Calculations on In8Al (space group I4/mmm, No. 139) with HSE06 (remark: doubtful) yield a N(E) within ~0.2 eV of EF of 0.378 states/eV per atom.

With r2SCAN, we obtain for the (110) face of Mn2CoZn (space group P4mm, No. 99) (4.0 Å film) a N(E) within ~0.2 eV of EF of 0.776 states/eV per atom, a DOS spin polarization near EF of -60.44 % and a maximum local spin moment of 3.706 μ_B.

Calculations on Ag2Te2Se (space group C2/m, No. 12) with vdW-DF2 yield a N(E) within ~0.2 eV of EF of 0.545 states/eV per atom.

With PBEsol, we obtain for W4Rh5Zn (space group P4/mmm) a N(E) within ~0.2 eV of EF of 0.467 states/eV per atom.

Calculations on the (100) face of LaPtAlSi2 (space group I4mm, No. 107) (10.9 Å film) with HISS yield a N(E) within ~0.2 eV of EF of 0.232 states/eV per atom.

With HSE06, we obtain for MnFe2Co (space group Pmm2, No. 25) a N(E) within ~0.2 eV of EF of 0.288 states/eV per atom, a DOS spin polarization near EF of -27.85 % and a maximum local spin moment of 3.780 μ_B.

Calculations on the (110) face of Fe5Co3PdNi (space group P4mm, No. 99) (7.6 Å film) with HSE06 yield a N(E) within ~0.2 eV of EF of 0.203 states/eV per atom and a maximum local spin moment of 3.446 μ_B.

With r2SCAN+SOC, we obtain for Ti3MoPt (space group Cmcm, No. 63) a N(E) within ~0.2 eV of EF of 0.703 states/eV per atom.

With BEEF-vdW, we obtain for the (100) face of Pt4Cu3Sn (space group I4/mmm, No. 139) (10.0 Å film) (remark: doubtful) a N(E) within ~0.2 eV of EF of 0.488 states/eV per atom.

Calculations on the (10-10) face of PdPtSb2 (space group P-3m1, No. 164) (14.3 Å film) with r2SCAN yield a N(E) within ~0.2 eV of EF of 0.382 states/eV per atom.

Calculations on a (010) slab of HfCo6Zn5 (about 12 Å thick ({110} on the underlying cubic axes)) with N12 yield a N(E) within ~0.2 eV of EF of 1.103 states/eV per atom.

Calculations on the (10-10) face of D019 WIr3 (space group P63/mmc, No. 194) (4.8 Å film) with r2SCAN (remark: doubtful) yield a N(E) within ~0.2 eV of EF of 1.002 states/eV per atom.

With LDA, we obtain for the (100) face of TiPtPdAu (space group I-4m2, No. 119) (7.9 Å film) a N(E) within ~0.2 eV of EF of 0.974 states/eV per atom.

With LDA, we obtain for the (110) surface of Hf4CoAg (space group P4/mmm) (8.9 Å film) a N(E) within ~0.2 eV of EF of 0.848 states/eV per atom and a maximum local spin moment of 0.001 μ_B.

Calculations on the (010) face of Hf2Ti3Ge4 (space group P21/c, No. 14) (10.3 Å film) with optB88-vdW yield a N(E) within ~0.2 eV of EF of 0.786 states/eV per atom.

With HSE06, we obtain for the (311) face of Cu3Au-type TaIr3 (4.7 Å film) a N(E) within ~0.2 eV of EF of 0.455 states/eV per atom.

Calculations on a (10-10) slab of Sc3Pt2 (about 12 Å thick, with Ag for the outermost Pt) with HSE06 yield a N(E) within ~0.2 eV of EF of 0.423 states/eV per atom.

With TM, we obtain for the (100) face of BaMgAu2Zn (space group I-4m2, No. 119) (8.7 Å film) (remark: doubtful) a N(E) within ~0.2 eV of EF of 0.562 states/eV per atom.

Calculations on the (100) face of CaMgCu (space group P4/nmm, No. 129) (12.7 Å film) with r2SCAN yield a N(E) within ~0.2 eV of EF of 0.566 states/eV per atom.

Calculations on the (11-20) face of SrRhZnIn (space group R3m, No. 160) (4.4 Å film) with HSEsol yield a N(E) within ~0.2 eV of EF of 0.504 states/eV per atom.

With HSE06, we obtain for Sc6CN2 (space group C2/m, No. 12) a N(E) within ~0.2 eV of EF of 0.449 states/eV per atom.

Calculations on a (101) slab of RhAuIn4 (about 7 Å thick ({111} on the underlying cubic axes)) with PBEsol (remark: doubtful) yield a N(E) within ~0.2 eV of EF of 0.504 states/eV per atom.

Calculations on the (11-20) surface of CaPtAs (space group P-6m2) (6.3 Å film) with SG4 yield a N(E) within ~0.2 eV of EF of 0.344 states/eV per atom.

Calculations on a (11-20) film of La2PdCuO6 (about 8 Å thick, with Se for the outermost O) with PBEsol yield a N(E) within ~0.2 eV of EF of 0.432 states/eV per atom.

With HSE06, we obtain for the (001) face of Rh2Pt (space group I4/mmm, No. 139) (11.5 Å film) a N(E) within ~0.2 eV of EF of 1.158 states/eV per atom.

Calculations on a (100) slab of K2PdS2 (about 9 Å thick, with Na for the outermost K) with optPBE-vdW yield a N(E) within ~0.2 eV of EF of 0.187 states/eV per atom.

With HSE06, we obtain for the (110) face of V2In (space group I4/mmm, No. 139) (6.7 Å film) a N(E) within ~0.2 eV of EF of 0.490 states/eV per atom.

With WC, we obtain for the (11-20) surface of CuTiGe (space group P63mc) (8.1 Å film) a N(E) within ~0.2 eV of EF of 0.742 states/eV per atom.

Calculations on the (100) surface of MgY2Cu2 (space group P4/mbm) (11.4 Å film) with HISS+SOC (remark: doubtful) yield a N(E) within ~0.2 eV of EF of 0.656 states/eV per atom.

With LDA, we obtain for the (11-20) face of Au2Cu2Sn3Bi (space group P3m1, No. 156) (6.4 Å film) (remark: doubtful) a N(E) within ~0.2 eV of EF of 0.450 states/eV per atom.

Calculations on CaZrIr2Al (space group I-4m2, No. 119) with LDA yield a N(E) within ~0.2 eV of EF of 0.504 states/eV per atom.

Calculations on Sr6InAl (space group I4/mmm) with r2SCAN yield a N(E) within ~0.2 eV of EF of 0.885 states/eV per atom.